ZnTiF₆ (space group Fm3̄m), (001) in-plane biaxial strain of +3%; MS-PBEl; V/N 16 Å³/atom
Cu2CdHfS2Se2 (space group Fmm2); HSE06; calculated direct band gap 2.233 eV
NbAu (space group Cmme); LDA (remark: without LO-TO splitting); maximum zone-center phonon frequency (no LO-TO splitting) 244 cm^-1
ZnSiSb2 (space group I-42d); r²SCAN; V/N 27 Å³/atom
Sn6SiS8 (space group F-43m); r²SCAN (remark: doubtful); hole effective mass (harmonic mean over directions) 1.651 mₑ
Hg5Se4Te (space group R3m), +2.4% uniaxial strain along [0001]; Stillinger-Weber (force field); frequency of the lowest Γ-point optical mode (negative values denote imaginary frequencies) 24.21 cm^-1
NbRhGe (space group F4̄3m), under uniaxial strain of +1.5% in the [110] direction, other dimensions fixed; PBEsol; frequency of the lowest Γ-point optical mode (negative values denote imaginary frequencies) 193.8 cm^-1
KNa₂PO₃S (space group Cm), (001) in-plane biaxial strain of -1.5%; r²SCAN; total (electronic + ionic) dielectric constant 6
SbRh₃ (space group Pm3̄m), (001) in-plane biaxial strain of +2.4%; r²SCAN; frequency of the lowest Γ-point optical mode (negative values denote imaginary frequencies) 95.52 cm^-1
Ti₅NbC₂N₄ (space group Amm2); PBEsol; Debye temperature ΘD from the average sound velocity 621.1 K
Ru₃Pt₂Ni (space group P4/mmm), (100) in-plane biaxial strain of -0.75%; r²SCAN; frequency of the lowest Γ-point optical mode (negative values denote imaginary frequencies) 89.99 cm^-1
LiAgO₂ (space group C2/c); SevenNet-l3i5 (machine-learned potential); V/N 13 Å³/atom
MnMo₃S₈ (space group R3̄m); HSE06; magnetic moment 0.1 μB/atom
RuCu₃ (space group Pmmm); HISS; N(E) within ~0.2 eV of EF 0.370 states/eV per atom; Fermi-surface average of vF 6.800 10⁵ m/s
NaLiZnGeSe₄ (space group Pc); r²SCAN; ΔEf -0.9 eV/atom
Ca2ScS3 (space group P-3m1), on the lattice of Ca2YS3; PBEsol; frequency of the lowest Γ-point optical mode (negative values denote imaginary frequencies) 122.8 cm^-1